First-principles data

Q: What does r2SCAN give for a La–H defect pair (La<sub>Hf</sub>–H<sub>i</sub>) in hafnium zirconium oxide HfZrO<sub>4</sub> in Pc (polar orthorhombic phase, Hf and Zr in alternate (001) planes, charge 0, C1 symmetry, local vibrational mode: the highest of 2, mainly a stretch of O-H)?
A: The harmonic wavenumber is 3577 cm-1, the harmonic wavenumber (D in place of the defect's H) is 2600 cm-1 and the harmonic wavenumber (¹⁸O in place of ¹⁶O at an O 0.97 Å from the defect's H) is 3566 cm-1.

Q: What does HSE06 ΔSCF on r2SCAN+rVV10 geometries give for a C atom (bonded to 3 H and N; one of 8 alike) of intact adsorbed Ti(NMe2)4 on amorphous InGaZnO<sub>4</sub> surface at a coverage of 6.9 OH per nm² (at a coverage of 0.86/nm²) (remark: its lab check passed, but had no case like this; one small patch, and a learned potential made the glass; the surface is metastable, as it has a lower form)?
A: The core-level C 1s binding energy (from the vacuum level of the adsorbate-free surface, calibrated to one measured line) is 290.49 eV.

Q: What does r2SCAN on r2SCAN+rVV10 geometries give for a surface Ir atom (bonded to 9 Ir, and to O of the adsorbate; level with the adsorbate-free surface's top heavy atom; one of 2 alike) beside intact adsorbed W(CO)6 on bare Ir(111) surface (at a coverage of 0.98/nm²) (remark: at best metastable, as a reacted form is lower)?
A: The Bader charge of Ir (ground state) is 0.14 e and the Bader charge of Ir (with the core hole, counting its charge) is -0.03 e.

Task: estimate the PBEsol on HSE06 geometries result for an O interstitial (O<sub>i</sub>) in alpha-Al<sub>2</sub>O<sub>3</sub> in R-3c (charge -1, spin 1/2, about C2 symmetry, nucleus: O with 4 Al at 1.82 to 1.99 Å, 2.16 Å from the atom with the most spin, mean of 2 alike) (remark: this charge is never the stable one).
Answer: isotropic ¹⁷O hyperfine coupling a -28.5 MHz, axial ¹⁷O hyperfine coupling b (A∥ = a + 2b) -8.33 MHz, quadrupole coupling eQVzz/h of ¹⁷O 1.86 MHz and net spin on the atom (in its Voronoi cell) 0.048 electrons

Task: estimate the PBE0-D3(BJ)//ωB97X-D3(BJ) result for gaseous Ni(CO)4 (name: tetracarbonylnickel) (remark: the double hybrid and the other functionals disagree).
Answer: adiabatic ionization energy 8.07 eV

Task: estimate the DLPNO-CCSD(T)/CBS//B3LYP-D4 plus ωB97M-V/SMD solvation result for the oxidation of the Si–H bond in the silicon cluster model Si(SiH<sub>3</sub>)<sub>3</sub>–H by aqueous H<sub>2</sub>O<sub>2</sub> (stepwise oxidative pathway, 1 M etchant, 3 added explicit waters) (remark: this method missed its lab check).
Answer: Gibbs energy barrier at 25 °C (largest rise from the reactants or any minimum reached first) 156.3 kJ/mol and log10 of the Eyring rate per bond in s⁻¹ (25 °C, 1 mol/L of etchant) -14.6

Q: What does r2SCAN give for Li on Zn's site next to Si on Zn's site in wurtzite ZnO in P63mc (charge +1)?
A: The Bader charge of O (one atom 1.1 Å from the defect's centre) is -1.51 e, the Bader charge of O (one atom 2.0 Å from the defect's centre) is -1.49 e, the Bader charge of O (mean over 2 atoms 2.5 Å from the defect's centre) is -1.29 e, the Bader charge of Zn (mean over 3 atoms 2.8 Å from the defect's centre) is 1.28 e, the Bader charge of O (mean over 2 atoms 2.9 Å from the defect's centre) is -1.49 e and the Bader charge of O (one atom 3.4 Å from the defect's centre) is -1.29 e.

Q: What does rev-vdW-DF2 give for W 3-atom cluster on dimerized Si(100)-(2×1) carrying a single F on every dimer atom (lowest energy found, reactions with the surface allowed) (remark: the same calculation in r2SCAN+rVV10 missed its lab check; an atom lies within the surface; it reacts with the surface, and a lower structure may well be missing)?
A: The binding energy per atom against isolated adatoms (positive if bound) is 1.47 eV, the energy per atom relative to the bulk metal is 2.30 eV and the binding energy per atom against free atoms (positive if bound) is 6.43 eV.

Q: What does rev-vdW-DF2 give for a same-plane pair of adjacent selenium vacancies in an isolated InSe monolayer (remark: such values missed their lab check)?
A: The transition level above valence band (0/-1) is 1.33 eV, the transition level below conduction band (0/-1) is 0.13 eV, the transition level relative to the vacuum level (0/-1) is -4.83 eV, the transition level above valence band (-1/-2) is 2.06 eV, the transition level below conduction band (-1/-2) is -0.60 eV and the transition level relative to the vacuum level (-1/-2) is -4.10 eV.

Task: estimate the harmonic transition-state theory on r2SCAN+rVV10//rev-vdW-DF2 result for the dissociation of adsorbed AlClI<sub>2</sub> into adsorbed AlClI and I on the Al/Ir-terminated IrAl(110) surface (remark: the same calculation in rev-vdW-DF2 missed its lab check on barriers).
Answer: log10 of the forward rate constant in s⁻¹ (200 °C) 12.3, log10 of the forward rate constant in s⁻¹ (300 °C) 12.3, log10 of the forward rate constant in s⁻¹ (400 °C) 12.3, log10 of the backward rate constant in s⁻¹ (300 °C, per site at unit coverages) 11.6 and log10 of the reaction probability per collision from the gas (300 °C) 0.0

Q: What does HSE06 on r2SCAN+rVV10 geometries give for the (10-10)-oriented 180° domain wall in Al<sub>0.917</sub>Ga<sub>0.083</sub>N with the wurtzite structure (IDB* zigzag wall, one random alloy configuration, 216-site supercell) (remark: not checked against measurements)?
A: The wall energy is 254 mJ/m² and the mean barrier for the wall to move one step, held flat is 552 mJ/m².

Q: What does r2SCAN+rVV10 give for C2/m β-Ga<sub>2</sub>O<sub>3</sub> as a free-standing (-201) film of 6 cation layers (indexed on a 12.2 × 3.0 × 5.8 Å cell, 2×1 cell, with 1 × (O replaced by 2 F) on each face per 45 Å² cell) (remark: not checked against measurements)?
A: The change from the bulk in the spacing between cation layers 1 and 2 (counted from the surface, mean of both faces) is -8.6 %, the change from the bulk in the spacing between cation layers 2 and 3 (counted from the surface, mean of both faces) is 1.4 % and the change from the bulk in the spacing between cation layers 3 and 4 (counted from the surface, mean of both faces) is 1.1 %.